DFT results

Task: estimate the PBEsol result for orthorhombic InAl₂GaP₃Sb [No. 44].
Answer: computed band gap 0.43 eV

Task: estimate the HSE06 result for orthorhombic V₂MoO₈ [No. 35] (under uniaxial strain of +1.5% in the [100] direction, other dimensions fixed).
Answer: computed band gap 2.04 eV